First-principles data

BaScLiSSe₂ in #63, (100) in-plane biaxial strain of +2% | r2SCAN | static relative permittivity: 19.1
intermetallic Pd₄Ni in #139, -1% uniaxial strain parallel to [110] | MACE-MPA-0 (machine-learned potential) | cell volume per atom: 14.6 A^3/atom